First-principles data

Task: estimate the HISS result for a neutral vacancy on the Se sublattice (site 2 of 3) in a sheet of zirconium tin selenide ZrSnSe$_{4}$ (36-site supercell).
Answer: theoretical widest gap near the Fermi level 0.985 eV and theoretical gap between filled and empty levels 0.985 eV

Q: What does HSE06 give for the (111) surface of MnIr$_{3}$ intermetallic (space group #221) (thickness t = 4.4 Å)?
A: The density of states within about 0.2 eV of the Fermi level is 0.309 states/eV per atom, the spin polarisation near the Fermi level is 19.56 % and the largest spin moment on one atom is 4.377 μB.

Task: estimate the HSE06 result for a Te atom occupying a Se lattice site (site 2 of 5) in Nb$_{2}$Mo$_{2}$S$_{3}$Se$_{5}$ (space group #156) (1 out of 15).
Answer: density of states within about 0.4 eV of the Fermi level 0.357 states/eV per atom

Task: estimate the r²SCAN result for the cobalt copper selenide Co$_{4}$CuSe$_{8}$ (space group #216).
Answer: volume 18.5 Å³ per atom